First-principles data

An ordered monolayer of the phosphonic acid C10H6F17O3P (R-PO(OH)2 → RPO3H* + H*, R = 1H,1H,2H,2H-perfluorodecyl, H* on a surface anion) on bare monoclinic ZrO$_{2}$(001) substrate (molecules packed at 1.86 per nm², 1 to a cell) was studied in rev-vdW-DF2 (remark: this kind of calculation missed its lab check; such changes were mostly too negative; the surface may rebuild to a lower form; protons moved, so the layer isn't quite the equation's product; includes a rearrangement of the surface; the reference surface relaxed to a lower form), where its surface-dipole contribution to the work function change on coating (vacuum-level step, no band bending) equals -0.59 eV.
the pre-reaction complex of the gas-phase protolysis Ir(OH)$_{3}$F$_{3}$ + H$_{2}$O → Ir(OH)$_{4}$F$_{2}$ + HF (2S + 1 = 4) was studied in PBE0-D3(BJ)//ωB97X-D3(BJ) (remark: not checked against measurements; strong spin-orbit coupling is left out), where its enthalpy change from the free reactants at 298 K equals -46.8 kJ/mol.
Within r2SCAN on r2SCAN+rVV10 geometries, a surface Ir atom (bonded to 9 Ir, and to C of the adsorbate; 0.1 Å above the adsorbate-free surface's top heavy atom; one of 2 alike) beside intact adsorbed CH2 on bare Ir(111) slab (at a coverage of 0.98/nm²) (remark: at best metastable, as a reacted form is lower) is found to have a ground-state q$_{Bader}$(Ir) of 0.05 e and an atoms-in-molecules (AIM) charge on Ir with the core vacancy present and its charge counted of -0.12 e.
Within r2SCAN, an aluminum dopant on a zinc site next to a lithium dopant on a zinc site (Al$_{\mathrm{Zn}}$–Li$_{\mathrm{Zn}}$) in ZnO (charge 0, Cs symmetry, local vibrational mode: the 8th highest of 10, in a phonon gap) is found to have a KE(O)/KE(mode) for O at 1.80 Å from defect Al (lower ratio of 2 such atoms) of 0.03, a kinetic energy distribution (KED) fraction for one zinc atom in the vicinity of the defect of 0.03 and a fractional contribution to the kinetic energy of the mode from one oxygen atom located 1.96 Å from the defect lithium of 0.02.